Simulation summary

Formula  Theory  Valence offset (film less substrate) [eV]  Conduction offset (film less substrate) [eV]
BaSe(100) deposited on trigonal SiO2(10-11), coincidence cell 2  r2SCAN+rVV10 with HSE06 band edges  2.90  -2.29
R-3m Sr3V2O8(0001) on F-43m AlAs(110)  r2SCAN+rVV10 with HSE06 band edges  -2.66  0.592
Cmcm Ta3N5(110) on R-3m NaN3(01-12)  r2SCAN+rVV10 with HSE06 band edges  1.74  -1.26
GeSe(001) deposited on La2Hf2O7(110)  r2SCAN+rVV10 with HSE06 band edges  3.34  -1.24